Computed values

compound & symmetry & case & method & remark & result \\
\hline
carbon dioxide-I & - & at 1 GPa & HSEsol & - & m$_e$* 0.70 m0 \\
Cu3NO3Se & R3c & - & r2SCAN & without LO-TO splitting & highest optical phonon frequency at Γ 770 cm^-1 \\
Nb2MoAu2 & I4/mmm & - & HSE06 & - & elastic tensor component C$_{33}$ 298.1 GPa; elastic tensor component C$_{44}$ 69.40 GPa; Poisson's ratio from the Hill-averaged bulk and shear moduli 0.338; polycrystalline longitudinal elastic wave velocity v$_l$ 4.868 km/s; S-wave velocity of the polycrystalline material 2.409 km/s; elastic Debye temperature θ$_D$ 313.4 K \\
cesium copper selenide (CsCuSe) & P6$_3$/mmc & - & LDA & - & cell volume per atom 26.0 Å³/atom \\
titanium zirconium vanadium sulfide (TiZrVS$_6$) & P3m1 & on the lattice of HfZrVS6 & LDA & - & calculated band-gap energy 0.00 eV \\
sodium hydrogen selenide & P2$_1$/m & - & BEEF-vdW & without LO-TO splitting & highest optical phonon frequency at Γ 2274 cm^-1 \\
Pd5Ag2Te & I4mm & - & HSE06 & - & density of electronic states g(E) within roughly 0.2 eV on either side of the Fermi level 0.258 states/eV per atom \\
AuAlSnSe4 & C2 & I-4 order & GW (G₀W₀@HSE06) & - & calculated band-gap energy 1.52 eV \\
NiSiP$_2$ & P$\bar{4}$m2 & -0.5% biaxial strain in the (001) plane & HSE06 & - & calculated band-gap energy 0.00 eV \\
BaPbHf2O6 & Pmm2 & - & r2SCAN & - & m$_e$* 0.93 m0 \\
BiVCl6 & R-3 & +1% uniaxial strain along [0001] & r2SCAN & - & largest on-site spin moment 1.862 μB; strain energy E$_s$ 0.272 meV per atom; uniaxial stress (+ tensile, − compressive) 0.418 GPa \\
yttrium zirconium nitride (Y$_4$ZrN$_5$) & I4/m & - & HSE06 & doubtful: it includes the strain energy of another functional's geometry & formation energy from the elements -1.90 eV/atom \\
MgLaIrGe2 & C2 & - & MACE-MPA-0 (machine-learned potential) & - & S-wave velocity of the polycrystalline material 2.376 km/s; elastic Debye temperature θ$_D$ 289.0 K \\
C$_{18}$H$_4$F$_4$N$_4$Se$_4$ & P$\bar{1}$ & - & r2SCAN+D3(BJ) & - & cell volume per atom 12.7 Å³/atom \\
GaBr$_2$I & P6$_3$/mmc & - & HSE06 & - & calculated band-gap energy 2.23 eV \\
Ta-V-Fe compound Ta$_4$VFe$_5$ & P4/mmm & - & PBEsol & - & bulk modulus B 238 GPa \\
Fe-Ni compound Fe$_3$Ni$_5$ & P4/mmm & - & PET-OMat-S (machine-learned potential) & - & bulk modulus B 166 GPa \\
molybdenum iridium oxide (Mo$_2$IrO$_6$) & P$\bar{3}$m1 & at 7.5 GPa & LDA & not the ground state & density of electronic states g(E) within roughly 0.2 eV on either side of the Fermi level 0.455 states/eV per atom; electron spin polarization in an energy window around E$_F$ -46.43 %; largest on-site spin moment 1.541 μB \\
tin lead oxide (Sn$_3$PbO$_8$) & Pm & +2% biaxial strain in the (001) plane & PBEsol & - & lowest photon energy hν with α ≥ 10 μm⁻¹ 2.248 eV; R at 589 nm 20.15 %; real part of the complex refractive index at 589 nm 2.553; absorption index k at 589 nm 0.406; real part of the complex refractive index at 193 nm 2.174; absorption index k at 193 nm 0.533 \\
C$_{12}$H$_{14}$Cl$_4$N$_4$O$_2$Pt & P$\bar{1}$ & - & HSE06+D3(BJ) & doubtful & hole effective mass (harmonic mean over directions) 4.796 m0 \\
C$_4$H$_9$NO$_4$Se & Pc & at 4.5 GPa & rVV10 & - & m$_e$* 1.86 m0 \\
Hf2TaS5Te & P3m1 & - & HSE06 & - & calculated band-gap energy 0.00 eV \\
Pb5CdSeTe5 & P3m1 & - & vdW-DF2 & doubtful: it includes the strain energy of another functional's geometry & formation energy from the elements -0.39 eV/atom \\
Rh-Co-Ni-Ga compound RhCo$_3$Ni$_2$Ga$_6$ & I4/mmm & - & SevenNet-0 (machine-learned potential) & - & cell volume per atom 12.5 Å³/atom \\
tetragonal zinc phosphide & - & at 15 GPa & r2SCAN & - & ΔV/V -13.55 % \\
SnGeP4Te8 & C2/m & - & HSE06 & - & calculated band-gap energy 0.31 eV \\
Zr$_6$Ge$_2$N & P$\bar{3}$1m & -1% biaxial strain in the (11-20) plane & HSE06 & - & cell volume per atom 20.2 Å³/atom \\
Au-Sn-Bi compound Au$_2$SnBi & P3m1 & - & HSE06 & doubtful: it includes the strain energy of another functional's geometry & formation energy from the elements -0.07 eV/atom \\
Ga$_3$BP$_4$ & I$\bar{4}$2m & at 12 GPa & M06-SX & - & calculated band-gap energy 1.69 eV \\
barium gold phosphide (BaAu$_2$P$_4$) & Fddd & - & PBEsol+D3(BJ) & doubtful: the gap is so narrow that the bands may be crossed or inverted & calculated band-gap energy 0.11 eV \\
Ti-Cu-Al compound Ti$_2$CuAl & P2$_1$/m & +1.2% uniaxial strain along [100] & r2SCAN & - & cell volume per atom 15.3 Å³/atom \\
rubidium silver hafnium oxide (Rb$_2$Ag$_2$HfO$_4$) & C222 & - & r2SCAN & - & formation energy from the elements -1.63 eV/atom \\